a zero-bias junction of FE Hf₀.₅Zr₀.₅O₂(001) (Pca2_1) with O-terminated RuO₂(100) on both sides (8 cation planes thick, ordered alloy, rutile RuO2 strained to fit the film, abrupt single-domain model, polarization counted from cubic fluorite, with 1/2 N added for each outermost cation at its top interface, polarized toward the top interface) was studied in LDA on r2SCAN+rVV10 geometries (remark: not checked against measurements; sensitive to spin), where its out-of-plane electric field in the film (negative if it opposes the polarization) equals -1.7 MV/cm. Within HSE06 on r2SCAN geometries, an In atom (bonded to 6 O at 2.16 to 2.26 Å) in amorphous In-Ga-Zn-O (In:Ga:Zn = 1:3:2) (quenched structure 8, no defects) (remark: such values missed their lab check, which had only other elements; a learned potential made the glass) is found to have a quadrupole coupling C_Q of ¹¹⁵In of -69 MHz. Mg diffusing by the vacancy mechanism in zirconium (Zr) [No. 194] (substituting for Zr, as a complex with a vacant Zr site) was studied in RPBE on r2SCAN geometries (remark: not checked against measurements), where its migration barrier (within the (001) plane) equals 0.72 eV, its upper bound on the migration barrier (in all three dimensions) equals 0.72 eV, its top of the highest hop in which the guest moves (above the lowest guest-vacancy pair) equals 0.72 eV and its solute-vacancy binding energy (positive if they attract) equals 0.03 eV. The Ta interstitial in C-type yttrium sesquioxide (in the lowest-energy configuration along its migration path) was studied in hybrid DFT (HSE06) (remark: not checked against measurements), where its relaxation volume (charge +2, Fermi level at the valence band top) equals 13.1 Å³ and its relaxation volume (charge +2, Fermi level at the conduction band bottom) equals 22.4 Å³. A Zn atom (bonded to 4 O; 3.20 Å from the defect) at an O vacancy holding two H (charge +2; as one H on metal and a hydroxyl; the missing O was bonded to 4 Zn; nearest metals Zn at 1.9 Å, Zn at 1.9 Å, Zn at 2.0 Å, Zn at 2.0 Å and Ga at 3.6 Å) in amorphous In-Ga-Zn oxide (In:Ga:Zn = 5:1:6) was studied in DFT (r2SCAN) (remark: such values missed their lab check; a learned potential made the glass; the sign means little, as η is near 1), where its quadrupole coupling C_Q of ⁶⁷Zn equals 11.2 MHz and its field-gradient asymmetry η equals 0.94. Mo((CH3)3CNH2)((CH3)3CN)(NH) adsorbed on Mo/N-terminated β-Mo2N(001) was studied in rev-vdW-DF2, where its net Bader charge on the adsorbate equals -0.66 e. Within rev-vdW-DF2, adsorbed HCl on the Ni-terminated δ-phase Ni₂Si(100) slab (lattice parameters b < a < c) with a preadsorbed H coverage of 11.5 nm⁻² (in-plane cell area 1.05 nm²) (remark: an adsorbed state may be short-lived) is found to have a shortest bond from adsorbate Cl to surface Ni of 2.40 Å and a Cl-H bond length within the adsorbate of 1.30 Å. a missing O atom with added N near the SiO₂/Si(001) interface (model 3) (0.4 Å from interface 1 on the amorphous SiO₂ side) was studied in hybrid DFT (HSE06) (remark: one site in one model; one charge is only metastable; the defect moves or rebonds away from this site; its rebonding leaves an atom further out short of a bond; this method missed its lab check), where its transition level above valence band of Si (0/-1) equals 1.39 eV. The band of the Si-Cl stretch of Cl bonded to Si (one mode per cell) at the reacting site before the step Cl* + H* → HCl(g) (at neighbouring atoms of two dimers in one row (Si-Cl and Si-H)) on otherwise clean Si0.25Ge0.75(001)-2×1 (2.5 nm² cell) was studied in DFT (PBEsol), where its mean length of the stretching bonds equals 2.100 Å. chlorine incorporated in place of oxygen in an amorphous Ga-Zn-O network (Ga-to-Zn ratio of 2 to 1) (O site originally coordinated by three Ga atoms at 1.86, 1.92 and 2.02 Å) was studied in hybrid DFT (HSE06) (remark: a learned potential made the glass; not checked against measurements; one site in one model), where its Fermi level, counted upwards from the conduction band minimum, at which the ion takes two electrons and parts into a neutral O vacancy and a distant ion (charge +1) equals 0.66 eV. the reaction HfI4* + Si* → HfI3* + SiI* on Si-terminated HfSi(210) (axes b < c < a) was studied in harmonic transition-state theory on r2SCAN+rVV10//rev-vdW-DF2 (remark: the same calculation in rev-vdW-DF2 missed its lab check on barriers), where its log10 of the forward rate constant in s⁻¹ (200 °C, per site at unit coverages) equals 5.4, its log10 of the forward rate constant in s⁻¹ (300 °C, per site at unit coverages) equals 6.5, its log10 of the forward rate constant in s⁻¹ (400 °C, per site at unit coverages) equals 7.4 and its log10 of the backward rate constant in s⁻¹ (300 °C, per site at unit coverages) equals 10.8. Within r2SCAN+rVV10, polar orthorhombic (Pca21) HfO2 with N on 3.12% of the anion sites and compensating vacancies on 1.56% of the O sites ((001) film at -2% biaxial strain, Hf32O61N2 cell, uniform polarization reversal through the tetragonal structure) is found to have a volume per cation site (at the transition state) of 32.25 Å³ and a calculated band gap (at the transition state) of 4.11 eV. InGaZnO4 (R3m) with Sb on 11.1% of the Zn sites (1.4×10²¹ cm⁻³) (crystal with Ga and Zn in separate layers, periodic array of neutral dopants, at the undoped r2SCAN lattice, site symmetry m, no spin-orbit coupling) was studied in HSE06 on r2SCAN geometries (remark: not checked against measurements; another form is close in energy, and other methods may prefer it), where its band velocity relative to the undoped band's (corrected for the array's band folding, at the Fermi surface) equals 0.93, its spectral weight kept by the unfolded band (at the Fermi surface) equals 82 %, its share of the band on Sb (at the Fermi surface) equals 3.7 % and its share of the band on the replaced atom before doping (at the Fermi surface) equals 0.9 %. A P antisite on the In site adjacent to a P antisite on the In site in zinc-blende indium monophosphide [No. 216] (charge +1, spin 1/2, about C1 symmetry, nucleus: In with 4 P at 2.54 to 2.59 Å, 6.42 Å from the atom with the most spin) was studied in DD-PBE0 on HSE06 geometries (remark: this charge is never the stable one; the isotropic part lacks core polarization), where its isotropic ¹¹⁵In hyperfine coupling a equals 189 MHz and its axial ¹¹⁵In hyperfine coupling b (A∥ = a + 2b) equals 8.39 MHz. Within DFT (r2SCAN), an O atom (bonded to 4 Zn; 2.97 Å from the defect) at an O vacancy (charge +2; the missing O was bonded to 4 Zn; nearest metals Zn at 1.9 Å, Zn at 2.2 Å, Zn at 2.5 Å, Zn at 2.5 Å and Zn at 3.3 Å) in amorphous indium-zinc oxide (1:5 In:Zn) (remark: not checked against measurements; a learned potential made the glass; without the cell's charged background, about 0.2 eV higher per unit of positive charge; with the core hole its sign may differ) is found to have an initial-state O 1s binding-energy shift (relative to its element's mean in the defect-free film) of 0.88 eV and an initial-state O 1s binding-energy shift (relative to the same atom without the defect) of 0.21 eV. a regular Hf atom (as a self-trapping site) near the interface of HfO2/SiO2 on Si(001) (model 2) (within the amorphous HfO₂ layer, at a distance of 5.0 Å from its first boundary with SiO₂ (interface 2), site with 6 nearest-neighbor O) was studied in hybrid DFT (HSE06) (remark: one site in one model; shallow levels aren't counted), where its stable charge across the gap of Si equals 0.00 e.